First-principles data

At the rev-vdW-DF2 level, bond cleavage in adsorbed Si3H8 yielding SiH3SiHSiH3* + H* on the Mo/Si termination of tetragonal MoSi2(110) (remark: it probably has a faster way to split) shows a silicon-hydrogen distance in the activated complex (bond being broken) of 2.60 Å, a ν_imag of the transition state (magnitude, slab frozen) of 200 cm⁻¹, a q_ads(TS), net Bader charge of -0.74 e and a ΔZPE‡ (forward) of -0.03 eV.